Calculated properties

NH$_{3}$* + F* → NH$_{2}$* + HF* over Mo(110) at an F precoverage of 10.7 per nm², supercell area of 1.12 nm² / r2SCAN+rVV10//rev-vdW-DF2 (remark: the same calculation in rev-vdW-DF2 missed its lab check on clean surfaces' barriers; an adsorbed state may be short-lived; the layer has a lower arrangement that the search missed; the layer rearranges into a higher form than its reference, and a lower one may exist) / reverse activation barrier from the separately adsorbed products: 0.43 eV